Relaxed structures from a DFT study of one impact of a neutral 50 eV Ne atom on bare Si(100), with buckled dimers (p(2×2)); incident along the normal, on a line that passes 1.79 Å from Si at the top and 0.84 Å from Si 1.4 Å below the top

They can include metastable forms, forms that only their symmetry keeps from distorting, and reference structures, such as a clean host or a free molecule. Many lattices were held, and may come from another functional. Learned potentials proposed many of the starting structures, and made any amorphous part.

A slab after an impact (32 H, 1 Ne and 144 Si atoms), relaxed in r2SCAN with the first 64 atoms held:
177
Lattice="10.8715 10.8715 0 -10.8715 10.8715 0 0 0 25.9" pbc="T T F"
H -1.903 3.509 2
H 3.515 3.532 2.007
H -0.791 4.62 2
H 4.622 4.638 2.007
H -4.622 6.233 2.007
H 0.791 6.251 2
H -3.515 7.339 2.007
H 1.903 7.362 2
H -7.338 8.945 2
H 3.533 8.945 2
H -1.92 8.968 2.007
H 8.951 8.968 2.007
H -6.227 10.056 2
H -0.814 10.074 2.007
H 4.644 10.056 2
H 10.057 10.074 2.007
H -10.057 11.669 2.007
H -4.644 11.687 2
H 0.814 11.669 2.007
H 6.227 11.687 2
H -8.951 12.775 2.007
H -3.533 12.798 2
H 1.92 12.775 2.007
H 7.338 12.798 2
H -1.903 14.381 2
H 3.515 14.404 2.007
H -0.791 15.492 2
H 4.621 15.51 2.007
H -4.622 17.105 2.007
H 0.791 17.123 2
H -3.515 18.211 2.007
H 1.903 18.234 2
Si 0 0 2.928
Si -2.718 2.718 2.928
Si 2.718 2.718 2.928
Si -5.436 5.436 2.928
Si 0 5.436 2.928
Si 5.436 5.436 2.928
Si -8.154 8.154 2.928
Si -2.718 8.154 2.928
Si 2.718 8.154 2.928
Si 8.154 8.154 2.928
Si -5.436 10.872 2.928
Si 0 10.872 2.928
Si 5.436 10.872 2.928
Si -2.718 13.589 2.928
Si 2.718 13.589 2.928
Si 0 16.307 2.928
Si -1.359 1.359 4.287
Si -4.077 4.077 4.287
Si 1.359 4.077 4.287
Si -6.795 6.795 4.287
Si -1.359 6.795 4.287
Si 4.077 6.795 4.287
Si -9.513 9.513 4.287
Si -4.077 9.513 4.287
Si 1.359 9.513 4.287
Si 6.795 9.513 4.287
Si -6.795 12.231 4.287
Si -1.359 12.231 4.287
Si 4.077 12.231 4.287
Si -4.077 14.948 4.287
Si 1.359 14.948 4.287
Si -1.359 17.666 4.287
Si 0.059 2.684 5.575
Si -2.722 5.448 5.592
Si 2.743 5.422 5.627
Si 0.014 8.139 5.614
Si -8.123 10.84 5.604
Si 2.709 10.891 5.645
Si -5.396 13.56 5.594
Si -2.724 16.295 5.622
Si -5.437 8.118 5.667
Si 5.418 8.17 5.674
Si -2.705 10.84 5.653
Si 8.128 10.905 5.717
Si -0.003 13.581 5.667
Si 5.409 13.625 5.658
Si 2.709 16.311 5.684
Si -0.049 19.067 5.673
Si -1.198 4.173 6.784
Si 1.429 6.845 6.947
Si -9.403 12.25 6.919
Si -6.702 14.94 6.917
Si -4.093 6.697 7.02
Si -1.347 9.441 6.995
Si -6.853 9.472 6.992
Si 4.083 9.605 7.037
Si -4.107 12.191 6.976
Si 1.355 12.208 7.046
Si -1.424 14.915 6.997
Si -4.128 17.578 6.976
Si 1.247 17.651 6.986
Si 9.369 9.436 7.122
Si 6.783 12.351 7.057
Si 4.053 14.926 7.091
Si -2.469 2.88 8.145
Si 0.087 5.465 8.242
Si -2.7 8.028 8.318
Si 2.715 8.208 8.343
Si -5.496 10.844 8.313
Si -7.956 13.539 8.254
Si -2.762 13.523 8.35
Si -5.41 16.206 8.348
Si 2.515 19.084 8.31
Si 7.988 8.039 8.392
Si 0.018 10.772 8.368
Si -0.152 16.331 8.356
Si 5.353 11.043 8.451
Si 2.65 13.603 8.467
Si 5.408 16.289 8.492
Si -9.781 11.731 9.12
Si 9.924 10.195 9.314
Si -1.01 1.677 9.431
Si 1.569 4.114 9.461
Si 4.091 6.781 9.547
Si -4.077 9.481 9.526
Si 3.933 17.729 9.516
Si -1.356 12.16 9.637
Si -1.451 6.539 9.686
Si 6.653 9.521 9.652
Si 1.213 15.021 9.699
Si 1.295 9.396 9.825
Si -6.866 12.06 9.805
Si -4.141 14.785 9.782
Si -1.519 17.573 9.836
Si 3.955 12.315 9.988
Si 1.253 20.202 9.98
Si -2.472 4.355 10.06
Ne 6.987 12.593 10.146
Si -4.655 4.669 10.689
Si -5.482 8.131 10.81
Si 2.839 5.406 10.888
Si 5.338 8.115 10.92
Si -2.689 10.711 10.921
Si 2.7 16.349 10.903
Si -0.096 13.575 11.009
Si 0.933 2.624 11.127
Si -0.096 7.915 11.137
Si 8.309 10.143 11.161
Si -5.496 13.395 11.182
Si -2.873 16.163 11.194
Si -8.103 10.551 11.311
Si 2.588 10.817 11.28
Si -0.068 18.701 11.334
Si -1.302 2.992 11.59
Si -3.948 6.694 11.713
Si 5.063 13.712 11.725
Si 1.208 6.35 12.337
Si 4.078 4.102 12.399
Si 6.576 6.76 12.368
Si -1.532 9.309 12.413
Si -4.245 11.763 12.406
Si -6.965 8.863 12.519
Si 3.984 9.289 12.475
Si 1.056 12.148 12.546
Si -1.53 14.709 12.508
Si 8.729 11.956 12.631
Si 3.593 15.242 12.747
Si -9.493 11.793 12.755
Si 2.721 17.653 12.838
Si 7.773 8.682 12.997
Si 6.427 12.129 12.964
Si 0.196 4.322 13.148
Si 3.238 7.16 13.139
Si -4.831 9.522 13.075
Si 2.139 3.061 13.229
Si -2.214 12.551 13.154
Si 1.564 14.304 13.318
Si 0.466 17.67 13.407
Si -0.79 19.667 13.419
Si -3.156 7.972 13.578
Si 5.901 10.065 13.607
Si -0.615 11.039 13.823
Si 4.969 5.779 13.861
Si 10.427 11.049 14.062
Si -0.146 15.546 14.224
